Q: What does transition-state theory on rev-vdW-DF2//r2SCAN+rVV10 give for the reaction O-H* + HfCl4 → O-HfCl3* + HCl at a full inhibitor layer of aniline (bound by aniline + OH* → C6H6N* + H2O; 4.6 per nm²), less one molecule per cell, on (-111) facet of monoclinic HfO2 bearing 2.3 terminal and 2.3 bridging hydroxyl (OH) groups per square nanometer (1.31 nm² cell, gas at 10 Pa) (remark: not checked against measurements; with estimated vibrations)?
A: The log10 of the net turnover frequency in s⁻¹ at 150 °C, neglecting competing reactions is -8.2, the log10 of the net turnover frequency in s⁻¹ at 250 °C, neglecting competing reactions is -6.9 and the log10 of the net turnover frequency in s⁻¹ at 350 °C, neglecting competing reactions is -6.0.